Calculations on the reaction Ru(EtCp)(dmpd) → C14H19Ru* + H* (by C-H scission; Ru(EtCp)(dmpd) = (2,4-dimethylpentadienyl)(ethylcyclopentadienyl)ruthenium) at a full inhibitor layer of butanethiol (bound by BuSH → C4H9S* + ½ H2; 5.7 per nm²), less one molecule per cell, on bare Ru(0001) (1.57 nm² cell) with r2SCAN+rVV10 yield a dTS(C–H), reacting atoms of 1.72 angstrom, a dTS(H–Ru), reacting atoms of 1.75 angstrom and a dTS(C–Ru), reacting atoms of 2.37 angstrom.
With r2SCAN+rVV10, we obtain for the reaction Mo(PhEt)2 → C16H19Mo* + H* (by C-H scission; Mo(PhEt)2 = bis(ethylbenzene)molybdenum) at a full inhibitor layer of pyridine (bound by pyridine → C5H4N* + ½ H2; 4.7 per nm²), less one molecule per cell, on bare W(110) (1.48 nm² cell) (remark: a spectator ligand has slipped on or left its metal; other bonds change too; the inhibitors move aside, over an unknown barrier) a dTS(C–H), reacting atoms of 1.53 angstrom, a dTS(H–W), reacting atoms of 1.81 angstrom and a dTS(C–W), reacting atoms of 2.36 angstrom.